Mn$_4$Nb$_2$O$_9$ (space group P-3c1, No. 165)
functional: HSE06
theoretical min. direct gap: 3.52 eV

Pr$_2$Be$_2$GeO$_7$ (space group P-42$_1$m, No. 113)
functional: HSE06
remark: 4f levels left out
theoretical min. direct gap: 6.09 eV

Ba$_2$As (space group Cmc2$_1$, No. 36)
functional: r2SCAN+rVV10
theoretical min. direct gap: 0.41 eV

BaCa(HPO4)2 (space group P21/c)
functional: HSE06
theoretical min. direct gap: 7.32 eV
theoretical E$_{gap}$ with SO coupling: 7.32 eV